We ran r2SCAN+rVV10 on a 2-atom Ni cluster on TiN(111), with a full layer of F in the places of the next N (unreacted with the surface) (remark: this method missed its lab check; rests on an intact structure that is metastable against reacting with the surface; the flat form may be barely stable, or a saddle; an idealized termination) and found that its heaped or upright minus flat-lying energy difference is -0.08 eV. We ran rev-vdW-DF2 on Ta_3 cluster on uncovered β-Si3N4(0001) (unreacted with the surface) (remark: the same calculation in r2SCAN+rVV10 missed its lab check; rests on an intact structure that is metastable against reacting with the surface; the surface is metastable, as it has a lower form) and found that its heaped or upright minus flat-lying energy difference is 3.81 eV. When a supported Nb_6 cluster on a single layer of MoTe2 (unreacted with the surface) is calculated with HSE06+D3(BJ)//r2SCAN+rVV10 (remark: the same calculation in r2SCAN+rVV10 missed its lab check; the program warned about an electronic state; the flat form isn't level), the heaped or upright minus flat-lying energy difference is -1.68 eV. We ran r2SCAN+rVV10 on Pd_4/Si(100)-p(2×2), clean, asymmetric dimers (unreacted with the surface) (remark: this method missed its lab check; an atom lies within the surface; rests on an intact structure that is metastable against reacting with the surface; the flat form isn't level) and found that its heaped or upright minus flat-lying energy difference is 1.04 eV. When a 4-atom Pt cluster on hydroxylated monoclinic HfO2(-111), with 2.3 terminal OH and 2.3 bridging OH per nm² (unreacted with the surface) is calculated with PBEsol (remark: the same calculation in r2SCAN+rVV10 missed its lab check), the heaped or upright minus flat-lying energy difference is -0.64 eV. When a 2-atom In cluster on θ-TaN(0001), with a full layer of NH in the places of the next N (unreacted with the surface) is calculated with PBEsol (remark: the same calculation in r2SCAN+rVV10 missed its lab check; an idealized termination), the heaped or upright minus flat-lying energy difference is 0.79 eV. When Mn4/MoS2 monolayer, freestanding, with 1 in 16 top S atoms vacant (unreacted with the surface) is calculated with rev-vdW-DF2 (remark: the same calculation in r2SCAN+rVV10 missed its lab check; its magnetic state differs between methods; the flat form isn't level), the heaped or upright minus flat-lying energy difference is -0.66 eV. When Mn ad-cluster of 6 atoms on Ag(111) (unreacted with the surface) is calculated with PBEsol (remark: the same calculation in r2SCAN+rVV10 missed its lab check), the heaped or upright minus flat-lying energy difference is 0.04 eV.